Computed values

HSE06 gives copper substituting for hafnium in hafnon (HfSiO4) (charge 0, spin 3/2, about Cs symmetry, nucleus: Cu with 6 O at 1.98 to 2.18 Å, part of the defect and with the most spin) (remark: transition-metal guests' couplings missed their lab check; a lower, rearranged state exists; the ground state is unsure; the orbital term is left out, and may be large) an axial ⁶³Cu hyperfine coupling b (A∥ = a + 2b) of 17.8 MHz. DD-PBE0 on HSE06 geometries gives Cu on Zn's site next to interstitial Li in wurtzite ZnO (space group P63mc) (charge +1, spin 1/2, about C1 symmetry, nucleus: Cu with 4 O at 1.87 to 2.29 Å and 1 Li at 2.41 Å, part of the defect and with the most spin) (remark: transition-metal guests' couplings missed their lab check; the orbital term is left out, and may be large) an axial ⁶³Cu hyperfine coupling b (A∥ = a + 2b) of -266 MHz. HSE06 gives a copper–magnesium defect pair (Cu_i–Mg_Al) in corundum (Al2O3) (charge +1, spin 1/2, about C1 symmetry, nucleus: Cu with 6 O at 1.94 to 2.09 Å, 1 Mg at 2.20 Å and 1 Al at 2.26 Å, part of the defect and with the most spin) (remark: transition-metal guests' couplings missed their lab check; the orbital term is left out, and may be large) an axial ⁶³Cu hyperfine coupling b (A∥ = a + 2b) of -278 MHz.